First-principles data

gas-phase DEA reaction e⁻ + HCl → Cl + H⁻
functional: B2GP-PLYP-D3(BJ)//ωB97X-D3(BJ)
remark: not checked against measurements
thermochemical onset at 0 K: 3.75 eV